First-principles data

Calculations on orthorhombic Co5In6 in Immm with r²SCAN yield a distance between the nearest cobalt and indium atoms of 2.67 angstrom. With r2SCAN+rVV10 shifted to the HSE06 gap, we obtain for TcCl4 in Pbca an index of refraction along a at a wavelength of 589 nm of 2.32, a refractive index along the b axis at 589 nm of 2.28 and a refractive index at 589 nm for light polarized along c of 2.31. Calculations on Y6Fe2Ga in Immm with r²SCAN yield a shear elastic modulus of 29.3 GPa, a Young's modulus (Y) of 74.5 GPa, a lateral contraction ratio ν of 0.27, a calculated density of 5.17 g/cm³, a B of 54.2 GPa and a universal elastic anisotropy index of 0.24. Calculations on monoclinic Ag8Se2S in Cm with r²SCAN yield a formation energy from the elements of 0.0 eV/atom. Calculations on Ag3NiSb3S8 in R-3m with r²SCAN yield a shear elastic modulus of 29.0 GPa, a Young's modulus (Y) of 76.7 GPa, a lateral contraction ratio ν of 0.32, a calculated density of 5.37 g/cm³, a B of 70.8 GPa and a universal elastic anisotropy index of 0.41. With r²SCAN, we obtain for tetragonal LaScZn2 in P4/mmm a CIELAB lightness of 80, a CIELAB a* of -1, a CIE b* of -5 and a chroma C* of 5. With r²SCAN, we obtain for KSb4F13 in I-4 an n-type DOS effective mass of 3.1 m0, a NC (300 K) of 1.4e+20 per cm³, a spacing of the two lowest CBs of 0.36 eV, a hole effective mass mh* of 6.8 m0, a mh* (DOS) of 7.5 m0 and a Nv at 300 K of 5.2e+20 per cm³. Calculations on KGdThTe6 in Amm2 with r2SCAN+rVV10 shifted to the HSE06 gap yield an index of refraction along a at a wavelength of 589 nm of 3.94, a refractive index along the b axis at 589 nm of 2.98 and a refractive index at 589 nm for light polarized along c of 2.90. With r²SCAN, we obtain for CeRh2 in Fd-3m a B of 146 GPa. Experiment gives CeRh2 (Fd-3m) a bulk modulus of 70 GPa (MgCu2 type). With r²SCAN, we obtain for rhombohedral TlBa2ReO6 in R-3 a formation energy from the elements of -2.2 eV/atom. With r2SCAN+rVV10, we obtain for Pr2ErIn3Te6 in C2/m a density of states at the Fermi level with spin-orbit coupling of 0.02 per eV per atom. Calculations on orthorhombic BaCu2ZrSe4 in I222 with r2SCAN+rVV10 yield a hole effective mass along the c axis of 0.41 m0, an effective mass of holes in the b direction of 0.46 m0 and a mh* (∥ a) of 1.6 m0. Calculations on orthorhombic Y6In5Ga in Cmmm with r²SCAN (remark: metallic, and in good metals electrons carry most of the heat) yield a bulk-to-shear modulus ratio of 2.60, a longitudinal acoustic velocity of 3.86 km/s, a vt of 1.95 km/s, a mean sound velocity vm of 2.19 km/s, a θD of 220 K and a κph,min of 0.49 W m⁻¹ K⁻¹. With r²SCAN, we obtain for Zr2RhZn3 in R-3m a μ_0M_s of 0.17 T and a spin polarization P at the Fermi energy of 9 %. With r²SCAN, we obtain for Mo4InGaC2 in P-6m2 a real dielectric function ε1(633 nm) of 1.9 and an absorptive part ε2 of the complex permittivity for 633 nm light of 13. With r²SCAN, we obtain for orthorhombic Eu(OH)At in Pnma an effective mass of holes in the b direction of 35 m0. With r2SCAN shifted to the HSE06 gap+SOC, we obtain for monoclinic Li2PbGeSe4 in Cm a RI (long-wavelength limit) of 2.78, an electronic part of the relative permittivity (εel) of 7.72, a refractive index at 589 nm of 3.34, a birefringence in the long-wavelength limit of 0.115, a 589 nm birefringence of 0.378 and a photon energy hν at the 1 per micron onset of direct absorption of 2.01 eV. With r2SCAN+rVV10, we obtain for YPSe3S in P-1 a hole effective mass at 4° from the b axis of 1.4 m0, a hole effective mass at 5° from [10−1] of 2.2 m0 and a hole effective mass at 11° from [101] of 3.7 m0. With r2SCAN+U+rVV10, we obtain for MnTiF6·6H2O in R-3 a distance between the nearest oxygen and hydrogen atoms of 0.97 angstrom, a distance between the nearest hydrogen and fluorine atoms of 1.75 angstrom, a distance between the nearest titanium and fluorine atoms of 1.87 angstrom and a distance between the nearest manganese and oxygen atoms of 2.17 angstrom. With r2SCAN+rVV10, we obtain for cubic Fr2NaHoCl6 in Fm-3m an energy separation between the two highest valence bands of 0.00 eV. Calculations on orthorhombic Y3Pd5Al in Imma with r²SCAN yield a ⟨V_Bader⟩(Y) of 15.2 Å^3, a ⟨V_Bader⟩(Pd) of 24.1 Å^3 and a ⟨V_Bader⟩(Al) of 7.6 Å^3. Calculations on hexagonal Mn4SnSb3 in P-6m2 with r²SCAN yield a volume dependence of the magnetic moment, ∂ln m/∂ln V of 0.65 and a B of 59.2 GPa. Calculations on Zr6NiP2 in P-62m with r²SCAN yield a formation energy from the elements of -0.9 eV/atom. Calculations on tetragonal SrLaMg2 in P4/mmm with r²SCAN yield a R(450 nm) of 46 %, a R(550 nm) of 61 %, a R(633 nm) of 53 % and a R(650 nm) of 52 %. With r²SCAN, we obtain for orthorhombic La2Fe5Si4 in Fmmm a lanthanum 5d density of states at the Fermi energy per eV per lanthanum atom of 0.41, a lanthanum 4f density of states at the Fermi energy per eV per lanthanum atom of 0.030, an iron 3d density of states at the Fermi energy per eV per iron atom of 0.31 and a silicon 3p density of states at the Fermi energy per eV per silicon atom of 0.12. Calculations on triclinic Mg8InGa2 in P-1 with r²SCAN yield a magnitude of the Ga quadrupole coupling constant of 8.28 MHz and a highest Ga NQR frequency of 4.19 MHz. Calculations on monoclinic Sr4PbCeO8 in P2/m with r²SCAN yield a main component Vzz of the EFG tensor at Pb of -32.6 ×10²¹ V/m², an asymmetry parameter of the electric field gradient at Pb of 0.70, a main component Vzz of the EFG tensor at Ce of 19.8 ×10²¹ V/m² and an asymmetry parameter of the electric field gradient at Ce of 0.12. With r2SCAN+rVV10, we obtain for alpha-cesium antimony chloride in P-3m1 a me* in the ab plane of 0.98 m0 and an electron effective mass along [001] of 0.63 m0. Calculations on monoclinic Y4Ni2Ag5 in P2/m with r²SCAN yield a main component Vzz of the EFG tensor at Ni of 6.31 ×10²¹ V/m², an asymmetry parameter of the electric field gradient at Ni of 0.48, a magnitude of the Ni quadrupole coupling constant of 24.7 MHz and a highest Ni NQR frequency of 12.8 MHz. With r²SCAN, we obtain for tetragonal LaRhPN in P4/nmm a ⟨V_Bader⟩(La) of 20.0 Å^3, a ⟨V_Bader⟩(Rh) of 16.0 Å^3, a ⟨V_Bader⟩(P) of 11.8 Å^3 and a ⟨V_Bader⟩(N) of 15.4 Å^3. Calculations on monoclinic Ca2HfNbN4 in P2/m with r²SCAN yield a R(450 nm) of 30 %, a R(550 nm) of 20 %, a R(633 nm) of 14 % and a R(650 nm) of 13 %. With r2SCAN+U, we obtain for hexagonal Np(BF4)3 in P63/m an average net Bader charge per Np atom of 2.50 e, an average net Bader charge per B atom of 2.52 e and an average net Bader charge per F atom of -0.84 e.